Calculated properties

1. the aqueous cleavage of the Si-O bond of Si(OH)F2-OSiH3 (a cluster model of SiO2) by HO2⁻ (keeping its O-O bond), 3 further explicit waters, etchant at 1 mol/L, associative path: LC-ωPBE-D3(BJ)/SMD//B3LYP-D4 (remark: this method missed its lab check; the change with temperature is unreliable) log₁₀(k_TST/s⁻¹) per bond (80 °C, [etchant] = 1 M) 0.4
2. breaking of the Si–O bond in the SiO2 model compound Si(OSiH3)3-OH by HF combined with HCl under aqueous conditions, 3 further explicit waters, etchant at 1 mol/L, its parts already together, associative path: r2SCAN-D4/SMD//B3LYP-D4 (remark: this method missed its lab check; the change with temperature is unreliable) log10 of the pseudo-first-order Eyring rate constant per bond in s⁻¹ at 80 °C and 1 mol/L preassociated etchant 1.9
3. hydrolysis of the Ge–Si bond in the SiGe cluster model Ge(OH)3-SiH3 by H2O in aqueous solution, 3 further explicit waters, in pure water, associative path: ωB97M-V/C-PCM//B3LYP-D4 (remark: this method missed its lab check; the change with temperature is unreliable; ωB97M-V's barriers for Ge and SiGe are far above those from measured etch rates) log10 of the per-bond transition state theory rate in s⁻¹ at 80 °C in pure H2O -15.5, log10 of the per-bond transition state theory rate in s⁻¹ at 160 °C in pure H2O -11.8
4. NH3-assisted hydrolysis of the Si–Si bond in the silicon cluster model Si(SiH3)F2-SiH3 in aqueous solution, 3 further explicit waters, etchant at 1 mol/L, associative path: r2SCAN-D4/SMD//B3LYP-D4 (remark: this method missed its lab check; the change with temperature is unreliable) log₁₀(k_TST/s⁻¹) per bond (80 °C, [etchant] = 1 M) 5.9
5. In–N bond cleavage in In(OH)F(H2O)-NHIn(OH)2(H2O) (a cluster model of InN) by HCl in aqueous solution, 3 further explicit waters, etchant at 1 mol/L, its parts already together, a path on which the metal first binds the new group: LC-ωPBE-D3(BJ)/SMD//B3LYP-D4 (remark: this method missed its lab check; the change with temperature is unreliable; the metal has fewer neighbors than in many solids, so may react far more easily than its film; the metal may hold too few waters; ωB97M-V's barriers on metals are below measured ones; forms with a further bridge, which can be much lower, were left out) log10 of the pseudo-first-order Eyring rate constant per bond in s⁻¹ at 80 °C and 1 mol/L preassociated etchant 2.1
6. the aqueous cleavage of the Hf-O bond of Hf(OH)3-OHf(OH)3 (a cluster model of HfO2) by HBr, 3 further explicit waters, etchant at 1 mol/L, its parts already together, a path on which the metal first binds the new group: r2SCAN-D4/SMD//B3LYP-D4 (remark: this method missed its lab check; the change with temperature is unreliable; the metal has fewer neighbors than in many solids, so may react far more easily than its film; the metal may hold too few waters; ωB97M-V's barriers on metals are below measured ones; forms with a further bridge, which can be much lower, were left out) log10 of the pseudo-first-order Eyring rate constant per bond in s⁻¹ at 80 °C and 1 mol/L preassociated etchant 5.3
7. cleavage of the Si–Ge bond by aqueous F⁻ in the SiF3-GeH3 cluster model of SiGe, 3 further explicit waters, etchant at 1 mol/L, associative path: ωB97M-V/C-PCM//B3LYP-D4 (remark: this method missed its lab check; the change with temperature is unreliable; ωB97M-V's barriers for Ge and SiGe are far above those from measured etch rates) log₁₀(k_TST/s⁻¹) per bond (80 °C, [etchant] = 1 M) 4.8
8. the aqueous cleavage of the Si-C bond of Si(OH)3-CH2OH (a cluster model of a low-k film, as made or after a plasma) by HF2⁻, 3 further explicit waters, etchant at 1 mol/L, associative path: r2SCAN-D4/SMD//B3LYP-D4 (remark: this method missed its lab check; the change with temperature is unreliable; B3LYP-D4 and ωB97M-V disagree, so the saddle may be misplaced) log₁₀(k_TST/s⁻¹) per bond (80 °C, [etchant] = 1 M) -6.6